First-principles data

compound & symmetry & theory & result \\
\hline
As$_{2}$P & C2/m & r²SCAN and r²SCAN+rVV10 & ε$_{inf}$ 9.90; lattice contribution to the permittivity ε$_{latt}$ 0.14; refr. index 3.15; n$_{max}$ − n$_{min}$ 0.652; reflectance in the transparent region below the gap 0.268; electronic polarizability 13.8 Å³ per formula unit \\
Na5WO4N & Cmc21 & HSE & ε$_{inf}$ 2.88; refr. index 1.70; n$_{max}$ − n$_{min}$ 0.032; reflectance in the transparent region below the gap 0.067; electronic polarizability 13.7 Å³ per formula unit \\
BiTa$_{7}$O$_{19}$ & P-6c2 & r²SCAN & ε$_{inf}$ 5.46; lattice contribution to the permittivity ε$_{latt}$ 46.1; refr. index 2.34; n$_{max}$ − n$_{min}$ 0.058; reflectance in the transparent region below the gap 0.160; electronic polarizability 48.0 Å³ per formula unit \\
In$_{4}$AsP$_{3}$ & P-43m & HSE & ε$_{inf}$ 9.60; refr. index 3.10; n$_{max}$ − n$_{min}$ 0.000; reflectance in the transparent region below the gap 0.262; electronic polarizability 37.0 Å³ per formula unit \\